First-principles data

Compound & Space group & System & Method & Energy relative to the unstrained cell [meV/atom] & Shear stress [GPa] \\
\hline
Sc₃RhNi₂Ge₃ & Amm2 & +6.75% shear strain between [001] and [010] & PET-OMAD-S (machine-learned potential) & 15.85 & 4.815 \\